First-principles data

formula, system, theory, remark, result
alpha-cristobalite SiO2 (101) surface carrying 4.9 × 10¹⁴ single silanols/cm², "band of the bend of OH bonded to Si (mixed with the Si-O stretch of OH bonded to Si; motion of the slab's own bonds; 5 modes per cell) at the reacting site after the step O-SiMe3* + BCl3 → O-BCl2* + SiMe3Cl (earlier: SiMe3(NMe2) binds at O-H and loses NMe2 as HNMe2), 1.6 nm² cell", rev-vdW-DF2, not checked against measurements; the product may have lower forms, "infrared intensity (per cell, field normal to the surface) 380 km/mol"
otherwise H-terminated Si(110), "band of the Si-H stretch of SiH bonded to three Si (one mode per cell) beside the reacting site before the step SnH4(g) → SnH3* + H* (at two bonded surface atoms (bare Si and bare Si)), 1.3 nm² cell", GGA-PBEsol, not checked against measurements, "infrared intensity (per cell, field normal to the surface) 7.9 km/mol"
bare (0001)-oriented Ru, "band of the umbrella of CH3 bonded to Ru and Si (2 modes per cell) at the reacting site before the step Cl* + SiMe3* → SiMe3Cl (earlier: SiMe3Cl dissociates at its bond to Cl), 1.0 nm² cell", GGA-PBEsol, not checked against measurements, "infrared intensity (per cell, field normal to the surface) 6.0 km/mol"
β-Si3N4(0001) with 6.0 NH2 and 6.0 NH per nm², "band of the bend of NH bonded to two Si (mixed with the antisymmetric Si-N stretch of NH bonded to two Si; the 2nd highest in wavenumber of 3 such; one mode per cell) at the reacting site after the step N-H* + B2H6 → N-B2H5* + H2, 1.5 nm² cell", GGA-PBEsol, "not checked against measurements; the product may have lower forms; rough, from few k-points", "infrared intensity (per cell, summed over both in-plane directions) 310 km/mol"
hydroxylated α-Al2O3(0001) surface with 15.3 bridging OH groups per nm², "band of the symmetric Hf-O stretch of O bonded to two Al and Hf (mixed with the skeletal bend at Al bonded to six O; bend of OH bonded to two Al and Hf; one mode per cell) at the reacting site before the step O-H* + (O)2HfCl2* → (O)3HfCl* + HCl (earlier: HfCl4 binds at O-H and loses Cl as HCl, then the grafted group loses Cl as HCl to another O-H), 1.4 nm² cell", GGA-PBEsol, not checked against measurements, "infrared intensity (per cell, field normal to the surface) 7.3 km/mol"
amorphous InGaZnO4 surface model (OH coverage = 6.9 nm⁻²), "band of the bend of OH bonded to In and Zn (the higher in wavenumber of 2 such; one mode per cell) at the reacting site before the step O-H* + O-SiH2(NEt2)* → (O)2SiH2* + HNEt2 (earlier: SiH2(NEt2)2 binds at O-H and loses NEt2 as HNEt2), 1.2 nm² cell", GGA-PBEsol, "not checked against measurements; one small patch, and a learned potential made the glass", "infrared intensity (per cell, field normal to the surface) 0.0 km/mol"